DFT results

r2SCAN predicts that Cu2GeTeSe2 (Cmc21) has a density of 5.790 g/cm³, a mean distance to the nearest neighbour of 2.421 Å, a lattice constant a of 11.91 Å, a lattice constant b of 6.989 Å, a lattice constant c of 6.687 Å and a mean distance from Te to its 4 nearest neighbours of 2.612 Å.